{"formula": "Mg3 Ni1 O4", "sg": "P4/mmm", "xc": "r2SCAN+U", "formation enthalpy [eV/atom]": -2.60}